Calculated properties

We ran PET-MAD-S 1.6 (machine-learned potential) on a 2D sheet of Hf2Zr2S4Te3Se and found that its ΔE_mix vs. isostructural 2D HfZrS2Se2 and 2D HfZrS2Te2 is -1.233 meV/atom.